First-principles data

According to HSE06 ΔSCF on r2SCAN geometries, an aluminum substitutional on gallium adjacent to an interstitial hydrogen atom in indium gallium zinc oxide (InGaZnO4) (space group P2/m, no. 10) (Ga and Zn ordered in rows, charge +1, atom: Zn with 5 O at 1.93 to 2.25 Å, 2.2 Å from the defect) (remark: such values missed their lab check, which had only other elements) has a core-level Zn 2p binding-energy shift (relative to the perfect crystal) of 0.72 eV.